Simulation summary

Compound; Symmetry; Case; Functional; Result
Sc₃ZrCo₄; P4/mmm, No. 123; -; DFT-r2SCAN; "absorption cross section per unit volume of a small sphere in water from 400 to 700 nm 10 μm²/μm³; absorption cross section per unit volume of a small sphere in water from 700 to 1350 nm 6.8 μm²/μm³"
C34H28N6O2; P-1; -; r2SCAN+rVV10; electron effective mass 5.90 m_e
CrCl2F; Immm; -; r2SCAN+U+rVV10 shifted to the HSE06 gap; "static refractive index n(0) 1.90; electronic dielectric constant 3.63; optical constant n at 589 nm 1.96; zero-frequency electronic birefringence Δn(0) 0.347; birefringence Δn at 589 nm 0.398; Abbe number 23"
Hf5Ge3B; P63/mcm; -; DFT-r2SCAN; "position of the reflectivity dip 740 nm; dip reflectivity R_dip 42 %"
Zr₈MnGa₂; Immm, No. 71; -; DFT-r2SCAN; "mean atoms-in-molecules (AIM) basin volume for Zr 19.1 Å^3; mean atoms-in-molecules (AIM) basin volume for Mn 21.8 Å^3; mean atoms-in-molecules (AIM) basin volume for Ga 25.0 Å^3"
BiTa₇O₁₉; P6̄c2, No. 188; -; r2SCAN shifted to the HSE06 gap; "static refractive index n(0) 2.23; electronic dielectric constant 4.99; optical constant n at 589 nm 2.30; zero-frequency electronic birefringence Δn(0) 0.050; birefringence Δn at 589 nm 0.058; Abbe number 25"
Cs₃OsN₃; P6₃/m, No. 176; -; r2SCAN+rVV10; "N quadrupolar coupling constant C_Q (absolute value) 4.29 MHz; N NQR frequency ν_NQR (highest line) 3.23 MHz"
La2PdGe3; Pmm2; -; DFT-r2SCAN; "real part ε_1 of the complex permittivity for 633 nm light 4.5; ε_2 at 633 nm 20"
Na₂PmSmS₄; P2/m, No. 10; -; DFT-r2SCAN; cell volume per atom 23.9 A^3/atom
K₃O(NO₂); I4cm, No. 108; -; DFT-r2SCAN; "elastic constant C11 36.5 GPa; elastic constant C12 20.8 GPa; elastic constant C13 13.1 GPa; elastic constant C33 56.2 GPa; elastic constant C44 11.9 GPa; elastic constant C66 15.4 GPa"
LiCr(PO4)(OH); P-1; -; r2SCAN+U; "H quadrupolar coupling constant C_Q (absolute value) 0.246 MHz; H NQR frequency ν_NQR (highest line) 0.189 MHz; V_zz(P) -0.89 ×10²¹ V/m²; electric field gradient asymmetry η at the phosphorus nucleus 0.08"
NiCu₅; Amm2, No. 38; -; DFT-r2SCAN; "mean atoms-in-molecules (AIM) basin volume for Ni 11.4 Å^3; mean atoms-in-molecules (AIM) basin volume for Cu 11.2 Å^3"
caustic potash; P2₁/c, No. 14; -; DFT-r2SCAN; "V_zz(K) -1.51 ×10²¹ V/m²; electric field gradient asymmetry η at the potassium nucleus 0.69; K quadrupolar coupling constant C_Q (absolute value) 2.21 MHz; K NQR frequency ν_NQR (highest line) 1.19 MHz; V_zz(O) 12.1 ×10²¹ V/m²; electric field gradient asymmetry η at the oxygen nucleus 0.05"
V₂Pd₅Au₅; P1̄, No. 2; -; DFT-r2SCAN; highest spin moment in any atom-centred sphere 2.15 μB
Na₄IrSbO₆; C2, No. 5; -; r2SCAN shifted to the HSE06 gap; "static refractive index n(0) 1.95; electronic dielectric constant 3.81; optical constant n at 589 nm 2.01; zero-frequency electronic birefringence Δn(0) 0.154; birefringence Δn at 589 nm 0.188; Abbe number 21"
Pt₂TiAl; I4/mmm, No. 139; -; DFT-r2SCAN; "position of the reflectivity dip 500 nm; dip reflectivity R_dip 45 %"
LaAg₂Sn; P6₃/mmc, No. 194; Sn-119 Moessbauer spectrometry; DFT-r2SCAN; "chemical isomer shift of tin relative to SnO₂ or CaSnO₃ 1.78 mm/s; ΔE_Q(Sn) 0.43 mm/s; V_zz(Sn) -5.24 ×10²¹ V/m²; electric field gradient asymmetry η at the tin nucleus 0.00"
Tl2HfTe3O12; R-3m; -; DFT-r2SCAN; "in-plane (ab) hole effective mass 6.5 m_e; hole effective mass along the c axis 1.6 m_e"
Ba₃Sr₃Sb₂P₄; P6̄2m, No. 189; -; r2SCAN+rVV10; "Bader partial charge averaged over Ba sites 1.31 e; Bader partial charge averaged over Sr sites 1.40 e; Bader partial charge averaged over Sb sites -1.32 e; Bader partial charge averaged over P sites -1.37 e"
YCu₂Zn₄; I4/mmm, No. 139; -; DFT-r2SCAN; formation enthalpy -0.26 eV/atom
MoNiPd; Imm2, No. 44; -; DFT-r2SCAN; "position of the reflectivity dip 650 nm; dip reflectivity R_dip 60 %"
Cu₃SiS₄; I4̄2m, No. 121; -; DFT-r2SCAN; cell volume per atom 17.4 A^3/atom
Zn₂Ga₈Al₃; Cmmm, No. 65; -; DFT-r2SCAN; "3d-projected local density of states at the Fermi level per eV per zinc atom 0.014; 4s-projected local density of states at the Fermi level per eV per gallium atom 0.095; 4p-projected local density of states at the Fermi level per eV per gallium atom 0.26; 3p-projected local density of states at the Fermi level per eV per aluminum atom 0.17"
Ag2Au4Sn; Cmmm; -; DFT-r2SCAN; "4d-projected local density of states at the Fermi level per eV per silver atom 0.054; 5d-projected local density of states at the Fermi level per eV per gold atom 0.12; 5s-projected local density of states at the Fermi level per eV per tin atom 0.14; 5p-projected local density of states at the Fermi level per eV per tin atom 0.57"
K₂Cr₂GeSe₆; C2/m, No. 12; -; r2SCAN+rVV10; cell volume per atom 24.9 A^3/atom
TlAg₂RuCl₆; R3̄, No. 148; -; r2SCAN+rVV10; formation enthalpy -0.81 eV/atom
ordered RhTeI₀.₅Br₀.₅; Cm, No. 8; -; r2SCAN+rVV10; "I 5p PDOS per atom integrated over occupied states 5.1; occupied I 5p band center relative to the valence band maximum -3.42 eV; Br 4p PDOS per atom integrated over occupied states 5.4; occupied Br 4p band center relative to the valence band maximum -3.71 eV"
CdMnAl₄Se₈; P4̄, No. 81; -; r2SCAN+rVV10; Θ_CW -15 K
Fe₂CoRh; P4/mmm, No. 123; -; DFT-r2SCAN; "CIELAB lightness L* 77; color coordinate a* -1; b* value -3; CIE 1976 a,b chroma 3"
Mg₃PtIn₃Ge₂; P6̄2m, No. 189; -; DFT-r2SCAN; cell volume per atom 20.6 A^3/atom
MgHg₂Te₃; Cmc2₁, No. 36; -; GW (G0W0 from r2SCAN); "theoretical E_g^dir 1.28 eV; quasiparticle renormalization factor Z at the VBM 0.74; quasiparticle residue at the bottom of the conduction band 0.77; theoretical band gap including spin-orbit coupling 1.04 eV; theoretical spin-orbit-corrected direct band-gap energy 1.04 eV"
barium indium oxide; P4/mmm, No. 123; -; DFT-r2SCAN; electron effective mass 0.23 m_e